Calculated properties

ordered InAs0.75P0.25 (Cm, no. 8)
functional: optB86b-vdW
remark: doubtful: it includes the strain energy of another functional's geometry
enthalpy of mixing ΔH_mix from the P63mc end members InP and InAs: 4.931 meV atom⁻¹